{"compound": "YbPb", "space_group": "P4/mmm", "method": "r²SCAN", "mass per unit volume [g/cm^3]": 11.15, "E_compound − E_competing phases [meV atom⁻¹]": -18, "E_coh per atom [eV atom⁻¹]": 3.06, "DOS at EF [per eV per atom]": 0.65}